First-principles data

the (001) BaK2O7Ta2 surface (#139) was studied in r²SCAN, where its E_vac − E_VBM equals 4.24 eV. the (001) HgIn2Te2 surface (#11) was studied in r²SCAN, where its E_vac − E_VBM equals 5.06 eV. the (011) GaS5SbSr2 surface (#62) was studied in r²SCAN+rVV10, where its E_vac − E_VBM equals 5.08 eV. the (100) silicon surface was studied in r²SCAN, where its E_vac − E_VBM equals 5.11 eV. In the lab, the (100) surface of Si (Fd-3m) shows an ionisation energy of 5.3 eV (diamond, single crystal, (100) face, clean 2x1 reconstructed surface). the (101) InRbTe surface (#62) was studied in r²SCAN, where its E_vac − E_VBM equals 3.33 eV. Within r²SCAN, the (110) surface of Cu3NbO4 (I-42m) is found to have an E_vac − E_VBM of 5.55 eV. the (121) neodymium orthoferrite perovskite surface was studied in r²SCAN+U (remark: 4f levels left out), where its E_vac − E_VBM equals 5.81 eV. the (001) C20H4B2F10 surface (#2) was studied in r²SCAN+rVV10, where its E_vac − E_VBM equals 6.37 eV.